DFT results

## PdPtSe$_2$S$_2$ (P$\bar{1}$)
revPBE results
remark: doubtful: it includes the strain energy of another functional's geometry
mixing enthalpy with respect to P21/c PdSeS and P21/c PtSeS: -1.468 meV/atom